* Fe$_{13}$Co$_{3}$ in P4/mmm, no. 123: DFT-r2SCAN DOS near E$_{F}$ (about ±0.4 eV) 0.493 states/eV per atom, near-E$_{F}$ spin polarization -46.41 %, largest local magnetic moment (spin contribution) 2.770 Bohr magnetons